At the TM level, trigonal SrMnSO6 (P312) shows a computed band gap of 1.33 eV.

At the GW (G₀W₀@PBE) level, tetragonal Ca3Ga2O6 (I4/mmm) (uniaxial [100] strain of +2%) shows a computed band gap of 3.11 eV.